Simulation summary

According to MVS, a nanosheet of VPt₂SSe₅ [Cm, no. 8] (1 layer) (remark: doubtful) has an electron affinity (EA) of 5.18 eV.

At the HSE06 level, Pt substituting for Ir in Ir2Ni8Zn [C2/m] (1 in 6) shows a substitution energy of -0.16 eV.

According to r2SCAN, a (001)-oriented surface of InGaAl₂O₆ [C2/c, no. 15] (5.2 Å film) has an electron affinity (EA) of 4.95 eV.

According to MACE-MPA-0 (machine-learned potential), Ti₅Co₄Al [P4/mmm, no. 123] has a bulk modulus of 153 GPa.

At the HISS level, the Zn_Mg defect in Mg₃La₃Au₂In [P31m, no. 157] (1 in 9) shows a density of electronic states g(E) within roughly 0.4 eV on either side of the Fermi level of 0.599 states/eV per atom.

At the r2SCAN level, Cu₅Al [P6̄2m, no. 189] shows a cell volume per atom of 11.8 Å³/atom.

According to HSE06, the Sr_La defect in La₂Au₂Ga [P4/mbm, no. 127] (1 in 12) has a density of electronic states g(E) within roughly 0.4 eV on either side of the Fermi level of 0.583 states/eV per atom.

At the HSE06 level, Sr₄Pd₈Bi₃Sb [Fmm2, no. 42] shows a computed band gap Eg of 0.00 eV.

According to r2SCAN+SOC, the neutral V_C defect in Hf₄ZrCN₄ [I4mm, no. 107] (50-atom cell, from the pure elements) (remark: doubtful: it includes the strain energy of another functional's geometry) has a formation energy E_f of 2.15 eV.

According to LDA, Ru substituting for Fe in UFe2P2 [I4/mmm] (1 in 10) has a density of electronic states g(E) within roughly 0.4 eV on either side of the Fermi level of 1.529 states/eV per atom, a spin polarization near the Fermi level of 1.20 %, a total spin moment ms of the cell of 0.186 μ_B and a maximum atom-resolved spin moment of 0.093 μ_B.

According to HSE06, La2YSb2 [P4/mbm] (remark: doubtful: it includes the strain energy of another functional's geometry) has a heat of formation of -1.24 eV/atom.

According to LDA, Ti₃VS₈ [Immm, no. 71] (remark: doubtful: it includes the strain energy of another functional's geometry) has an enthalpy of mixing ΔH_mix from the P42/mnm end members TiS₂ and VS₂ of 23.14 meV atom⁻¹.

At the HSE06 level, PdAu₆In₂ [C2/m, no. 12] shows a computed band gap Eg of 0.00 eV.

At the HSE06 level, Ti4MoAl3 [P4/mmm] shows a density of electronic states g(E) within roughly 0.4 eV on either side of the Fermi level of 0.567 states/eV per atom.

According to HSE06, a (112̄0)-oriented surface of ZrAuGa [P6₃mc, no. 186] (4.4 Å film) has a computed band gap Eg of 0.00 eV.

At the PBEsol level, TiVSi₄ [C2/m, no. 12] shows a density of electronic states g(E) within roughly 0.4 eV on either side of the Fermi level of 0.474 states/eV per atom, an arithmetic mean of the Voigt and Reuss shear moduli of 103.8 GPa, a Young's modulus E in the Hill approximation of 253.3 GPa, a VRH Poisson's ratio of 0.220, a polycrystalline longitudinal sound velocity of 8.114 km/s and a polycrystalline shear wave velocity of 4.864 km/s.

At the r2SCAN+D3(BJ)-ATM level, the Hg_Zn defect in ScHf₂Rh₄Zn [R3̄m, no. 166] (1 in 4) shows a substitution energy of 0.85 eV.

According to r2SCAN+D3(BJ), Al₂Te₂BrI [P1, no. 1] has an average electron effective mass of 0.38 m_e.

At the PET-OMat-S (machine-learned potential) level, SrScAgTe₃ [P2₁/m, no. 11] (remark: without LO-TO splitting) shows a highest optical phonon frequency at Γ of 213 1/cm.

According to r2SCAN, a (001)-oriented surface of TlNiO₃ [Pnma, no. 62] (5.2 Å film) has a specific surface energy of 1.01 J m⁻².

According to HISS, the (11-20) surface of HgZn3S4 [P3m1] (7.7 Å film) (remark: doubtful: it includes the strain energy of another functional's geometry) has a specific surface energy of 0.36 J m⁻².

At the r2SCAN level, the neutral Nᵢ defect in PtNi₆Ge [P6̄m2, no. 187] (24-atom cell) shows a maximum atomic displacement in the host lattice of 0.109 Å.

According to r2SCAN, the (101) surface of Ru4CuAl5 [P4/m] (11.0 Å film) has an E_vac − EF of 4.18 eV.

At the r2SCAN+rVV10 level, a nanosheet of CaPb₂Br₆ [C2/m, no. 12] (2 layers) (remark: doubtful) shows an orientationally averaged effective hole mass (harmonic average) of 2.309 m_e.